The (11-20) facet of RuIrNi2Al4 (R-3m) (d_slab = 8.3 Å) was studied in GGA-PBEsol, where its surface energy equals 1.88 J/m².

Within GGA-PBEsol, the (010) facet of CrPt5 (Cmmm) (d_slab = 11.7 Å) is found to have a density of states within about 0.2 eV of the Fermi level of 1.288 states/eV per atom, a spin polarisation near the Fermi level of 44.12 % and a largest spin moment on one atom of 2.424 μB.

Within r2SCAN meta-GGA, Pb substituting for Ga (4-fold site) in BaGa4 (I4/mmm) (1 in 20) is found to have a density of states within about 0.4 eV of the Fermi level of 0.245 states/eV per atom.

A neutral vacancy on the Ga sublattice in Sc3ZnGa2 (P4/mmm) (24-atom host supercell) was studied in r2SCAN meta-GGA, where its mean outward shift of the defect site's first shell of neighbours equals -0.065 Å and its largest shift of a host atom equals 0.106 Å.

An Al dopant on a Zn site in MgCdZn2Te4 (Amm2) (1 in every 8 substituted) was studied in HSE06 hybrid DFT, where its calculated widest gap near the Fermi level equals 1.772 eV and its calculated gap between filled and empty levels equals 0.000 eV.

Within GGA-PBEsol, a (001) thin film of SrGe (thickness of about 10 Å, with substitution of the outermost Sr by Ba) is found to have a work function of 2.55 eV.

A neutral Sb vacancy in Ti5TaSb2 (P-4m2) (32-atom cell) was studied in r2SCAN meta-GGA, where its density of states within about 0.4 eV of the Fermi level equals 1.133 states/eV per atom.

The (11-20) facet of ordered Ga0.5Al0.5P (R-3m) (d_slab = 9.6 Å) was studied in r2SCAN meta-GGA, where its surface energy equals 1.02 J/m².